HfZr2Ga3Al6 (Fmmm) by MS2 (remark: doubtful: it includes the strain energy of another functional's geometry) → enthalpy of mixing ΔH_mix from the I4/mmm end members HfGaAl2 and ZrGaAl2 1.495 meV atom⁻¹